r²SCAN gives MgNi4P2 (R-3m) a dip position in the reflection spectrum of 720 nm and a reflectivity at the dip of 46 %.
r²SCAN gives hexagonal YCo₃Si₂ (P6/mmm) a zz component of the Y electric-field-gradient tensor in its principal axis system of 4.26 ×10²¹ V/m², an EFG asymmetry parameter η at the Y site of 0.00, a zz component of the Co electric-field-gradient tensor in its principal axis system of -2.90 ×10²¹ V/m², an EFG asymmetry parameter η at the Co site of 0.04, a size of the Co NMR quadrupolar coupling C_Q of 29.5 MHz and a highest zero-field quadrupole resonance frequency of the Co nuclei of 6.31 MHz.
r2SCAN+U predicts that Ba2Cu2PtO6 (Cm) has a Bader partial charge averaged over Ba sites of 1.58 e, a Bader partial charge averaged over Cu sites of 0.94 e, a Bader partial charge averaged over Pt sites of 1.66 e and a Bader partial charge averaged over O sites of -1.12 e.
r²SCAN gives tetragonal Ca₂Mg₃ (P4/mmm) an E_form of -0.05 eV atom⁻¹.
r²SCAN predicts that hexagonal EuNi₅ (P6/mmm) has a real part of the relative permittivity at 633 nm of -6.8 and an imaginary relative permittivity (2nk) at 633 nm of 23.
HSE06 gives monoclinic C₉H₁₁NO₄S (P2₁) a calculated E_g of 5.16 eV.
r2SCAN+rVV10 gives orthorhombic EuYbInS₄ (Pnma) a size of the In NMR quadrupolar coupling C_Q of 106 MHz and a highest zero-field quadrupole resonance frequency of the In nuclei of 17.3 MHz.
r²SCAN predicts that orthorhombic Ta₅Ru₆Pt (Immm) (remark: metallic, and in good metals electrons carry most of the heat) has a K/μ of 2.72, a longitudinal sound velocity of 5.20 km/s, a v_t of 2.58 km/s, an average speed of sound of 2.90 km/s, a θ_Debye of 346 K and a minimum lattice thermal conductivity of 0.93 W m⁻¹ K⁻¹.
r²SCAN gives Rb3AsO3 (P213) a CBM effective mass of 2.10 m_0.
r2SCAN+rVV10 predicts that monoclinic AuGaCl₅ (C2/c) has a DOS at the Fermi level of 0.059 per eV per atom.
r²SCAN predicts that orthorhombic Cr₃Rh₅ (Cmmm) has a C44 of 167 GPa, a C55 of 165 GPa and a C66 of 170 GPa.
r²SCAN predicts that orthorhombic Ba₃Ga₈ (Immm) has a bulk elastic modulus of 45 GPa.
r²SCAN predicts that Eu2SiO3Cl2 (I4/m) has an electron effective mass for density of states calculations of 0.33 m_0, an effective density of states in the conduction band at 300 K of 4.7e+18 per cm³, an E(next same-spin CB) − E(lowest CB) of 0.66 eV, an energy distance to the bottom of the conduction band of opposite spin of 0.40 eV, a hole DOS effective mass of 34 m_0 and an effective density of states at the valence band edge at 300 K of 5e+21 per cm³.
r²SCAN predicts that AuSi2As4 (I-42m) has an average Bader volume of Au of 26.7 Å³, an average Bader volume of Si of 13.3 Å³ and an average Bader volume of As of 24.8 Å³.
r2SCAN+U gives rhombohedral Ni₂Fe₃Sb(PO₄)₆ (R3) a volume of 12.1 A^3/atom.
r2SCAN+rVV10 predicts that Ag3NpCl7 (Cm) has an energy above the hull (EAH) of 62 meV atom⁻¹, a cohesive energy of 3.45 eV atom⁻¹, a ρ of 4.51 g cm⁻³ and a heat of formation with spin-orbit effects included of -1.316 eV atom⁻¹.